Computed values

bare Ru(0001), tetrakis(dimethylamido)hafnium adsorbed on a full inhibitor layer of isopropanol (bound by iPrOH → C3H7O* + ½ H2; 3.8 per nm²), 1.57 nm² cell, gas at 10 Pa
functional: transition-state theory on r²SCAN+rVV10
remark: not checked against measurements; with estimated vibrations
log10 of the equilibrium fractional coverage by the intact molecule, ignoring reactions (250 °C): -10.0

a vacancy of O at the 180° domain wall on (010) in polar orthorhombic (Pca21) Hf0.5Zr0.5O2, with the tetragonal pattern reversed and the polar layers in register, which is locally Pbca, cations ordered in planes that alternate along c, charge +1, defect at (0.25, 0.75, 0.25) of the non-polar parent's cell, 3-fold O site, one defect per 53 Å² of wall, wall moving with oxygen crossing the cation plane
functional: r²SCAN on r²SCAN+rVV10 geometries
remark: not checked against measurements
barrier for the same area of wall without the defect: 0.774 eV

amorphous HfO$_2$ bearing 6.7 OH groups per square nanometer, surface Hf atom (bonded to 6 O, and to O of the adsorbate; 3.2 Å below the adsorbate-free surface's top heavy atom) beside intact adsorbed SiMe3(OMe), surface coverage 0.84 nm⁻²
functional: r²SCAN ΔSCF on r²SCAN+rVV10 geometries
remark: its lab check passed, but had no case like this; one small patch, and a learned potential made the glass; its calibration, in a metal, may not carry over; less sure for a transition metal in a compound
core-level Hf 4f7/2 binding energy (from the vacuum level of the adsorbate-free surface, calibrated to one measured line): 20.81 eV

4H-carborundum, migration of the P interstitial, path: the lowest for long-range travel within one plane, charge -1
functional: HSE06
remark: a rival form or path lies close; not checked against measurements
migration volume (positive if pressure raises the barrier): -3.6 Å³
slope of the migration barrier with tensile biaxial strain in the (001) plane: 155 meV/%
slope of the migration barrier with tensile strain under uniaxial stress along [100] (minimum over orientations): -30 meV/%
slope of the migration barrier with tensile strain under uniaxial stress along [100] (maximum over orientations): 149 meV/%